Simulation summary

Na₂Se (110) on InAs (110), fit 3 by r²SCAN+rVV10 → work of separation W_sep 0.467 J/m2, minimum atom–atom distance between film and substrate 2.46 Å, interfacial dipole -1.36 eV